Simulation summary

Within r²SCAN with HSE06 band edges, Si vacancy in AgCuCdSiSe4 (I-4) (remark: further charges may be stable) is found to have an emission linewidth at 300 K for electron capture by the +2 charge state of 0.30 eV. Te vacancy in Cd4Te3S (Pmn21) (site 2a at 0 0.16 0.62, in the growth that favours it most) was studied in r²SCAN+rVV10 with HSE06 band edges (remark: further charges may be stable), where its defect formation energy at mid-gap equals 1.58 eV. A Cd atom occupying an In lattice site paired with a Zn atom occupying an In lattice site in indium phosphide was studied in HSE06, where its association energy (energy released on pairing) for E_F at midgap equals -0.29 eV and its association energy (energy released on pairing) for E_F at the CBM equals -0.29 eV. The (100) surface of MgP2 (P43212) (ending in 2 P over Mg, from the bulk band edges) was studied in HSE06, where its electron affinity χ equals 3.63 eV. A Ti atom occupying a Nb lattice site in M-yttrium niobate was studied in HSE06 (remark: further charges may be stable), where its transition level ε(2+/+) measured from the VBM equals 0.66 eV, its transition level ε(2+/+) measured down from the CBM equals 4.58 eV, its transition level ε(+/-) measured from the VBM equals 1.02 eV and its transition level ε(+/-) measured down from the CBM equals 4.22 eV. Er on Zr's site in Cs2ZrF6 (P-3m1) was studied in r²SCAN with HSE06 band edges (remark: further charges may be stable), where its zero-phonon line for electron capture in charge state 0 equals 5.82 eV, its lattice relaxation energy for electron capture by the 0 charge state equals 2.78 eV, its average phonon energy for electron capture in charge state 0 equals 45 meV, its lower bound on the Huang–Rhys factor S for electron capture in charge state 0 equals 62.1, its classical CC-diagram barrier to nonradiative electron trapping by a defect of charge 0 equals 0.83 eV and its peak emission energy E_em for electron capture at charge 0 (if radiative) equals 3.04 eV. The dilute limit of Ga doping in SRO (I4/mcm) was studied in r2SCAN (remark: it replaces Ru), where its enthalpy of solution at saturation equals -0.02 eV and its ΔV equals -2.8 Å³ per solute atom. The dilute limit of As doping in Zn2EuGe2 (P4/nmm) was studied in r2SCAN (remark: it replaces Ge), where its enthalpy of solution at saturation equals 0.46 eV and its ΔV equals 2.8 Å³ per solute atom.